Computed values

* K2AuAs in Cmcm: DFT (r2SCAN) D_calc 4.93 g/cc, energy relative to competing phases -56 meV atom⁻¹, cohesive energy of the solid 2.63 eV/atom
* MnZrGe in Pnma, orthorhombic: DFT (r2SCAN) D_calc 7.10 g/cc, energy relative to competing phases 6 meV atom⁻¹, cohesive energy of the solid 4.97 eV/atom, DOS at the Fermi level 0.26 per eV per atom
* OsNiCd2O6 in P21/c, monoclinic: DFT (r2SCAN) D_calc 8.50 g/cc, cohesive energy of the solid 4.37 eV/atom, DOS at the Fermi level 0.327 per eV per atom
* Gd2Hf2O7 in Fd-3m: DFT (r2SCAN) D_calc 8.90 g/cc, energy relative to competing phases -1 meV atom⁻¹, cohesive energy of the solid 7.49 eV/atom
* CuCs3O3 in C2/m, monoclinic: r²SCAN+rVV10 D_calc 5.51 g/cc, energy relative to competing phases 13 meV atom⁻¹, cohesive energy of the solid 3.35 eV/atom
* B32O27S14 in P1, triclinic: r²SCAN+rVV10 D_calc 2.44 g/cc, energy relative to competing phases 61 meV atom⁻¹, cohesive energy of the solid 6.12 eV/atom
* WNa2Br6 in R-3, rhombohedral: r²SCAN+rVV10 D_calc 4.59 g/cc, energy relative to competing phases 28 meV atom⁻¹, cohesive energy of the solid 3.25 eV/atom
* RuLiSe2 in Cm, monoclinic: DFT (r2SCAN) D_calc 5.62 g/cc, energy relative to competing phases 212 meV atom⁻¹, cohesive energy of the solid 3.85 eV/atom, DOS at the Fermi level 0.28 per eV per atom
* H6ONa2F6 in C2/m, monoclinic: r²SCAN+rVV10 D_calc 1.99 g/cc, energy relative to competing phases 36 meV atom⁻¹, cohesive energy of the solid 3.56 eV/atom
* Mn2CN2S in P-6m2, hexagonal: DFT (r2SCAN) D_calc 3.76 g/cc, energy relative to competing phases 46 meV atom⁻¹, cohesive energy of the solid 4.97 eV/atom
* manganese disulfide in R-3m, rhombohedral: r²SCAN+rVV10 D_calc 3.28 g/cc, cohesive energy of the solid 3.98 eV/atom; vs measured: MnS2 (Pa-3): density = 3.46 g/cm³
* magnesium hexafluorozirconate in R-3, rhombohedral: r²SCAN+rVV10 D_calc 3.48 g/cc, energy relative to competing phases 18 meV atom⁻¹, cohesive energy of the solid 5.63 eV/atom
* NiZrHf in P42/mcm, tetragonal: DFT (PBE) D_calc 9.97 g/cc, energy relative to competing phases 4 meV atom⁻¹, cohesive energy of the solid 6.12 eV/atom, DOS at the Fermi level 1.03 per eV per atom
* MoBaF6 in Fm-3m, cubic: r²SCAN+U D_calc 3.04 g/cc, energy relative to competing phases 59 meV atom⁻¹
* MnO2 in Pbcn: DFT (r2SCAN) D_calc 5.33 g/cc, cohesive energy of the solid 4.96 eV/atom; vs measured: MnO2 (phase not stated): cohesive energy = 1299.1 kJ/mol (298.15 K, atomisation enthalpy at 298 K); MnO2 (pyrolusite, P42/mnm): density = 5.026 g/cm³ (specific gravity)
* V2OBr2 in I4/mmm, tetragonal: r²SCAN+U D_calc 4.31 g/cc, energy relative to competing phases 184 meV atom⁻¹
* YFe2Ge2 in I4/mmm, no spin: DFT (r2SCAN) D_calc 7.27 g/cc, cohesive energy of the solid 4.51 eV/atom, DOS at the Fermi level 0.793 per eV per atom
* Co2Sr2O5 in C2, monoclinic: r²SCAN+U D_calc 5.08 g/cc, energy relative to competing phases 79 meV atom⁻¹
* rhodium vanadate in I41md, tetragonal: DFT (r2SCAN) D_calc 5.96 g/cc, energy relative to competing phases -23 meV atom⁻¹, cohesive energy of the solid 5.41 eV/atom
* VAgCl4 in Fdd2, orthorhombic: r²SCAN+rVV10 D_calc 3.82 g/cc, cohesive energy of the solid 3.50 eV/atom
* Sc2AlSi2 in C2/c: DFT (r2SCAN) D_calc 3.30 g/cc, energy relative to competing phases 29 meV atom⁻¹, cohesive energy of the solid 4.91 eV/atom, DOS at the Fermi level 0.50 per eV per atom
* FeLaRb8 in Cmcm, orthorhombic: DFT (r2SCAN) D_calc 1.96 g/cc, energy relative to competing phases 109 meV atom⁻¹, cohesive energy of the solid 1.35 eV/atom, DOS at the Fermi level 0.81 per eV per atom
* CsNa3SiO4 in P-1: DFT (r2SCAN) D_calc 3.63 g/cc, energy relative to competing phases 28 meV atom⁻¹, cohesive energy of the solid 4.43 eV/atom
* Zn2CsF5 in Cc, monoclinic: DFT (PBE) D_calc 3.99 g/cc, energy relative to competing phases 19 meV atom⁻¹, cohesive energy of the solid 3.50 eV/atom